Computed values

TiSi₂ (Fddd), ruthenium substituting for silicon, lattice parameters ordered a < b < c
functional: PBEsol + defect scattering theory
remark: not checked against measurements
Tr(Δρ0)/(3c) (c → 0): 31.0 μΩ cm per at.%

CoSi₂ (Fm-3m), tungsten substituting for silicon
functional: PBEsol + defect scattering theory
remark: not checked against measurements
specific residual resistivity (dilute limit): 12.8 μΩ cm per at.%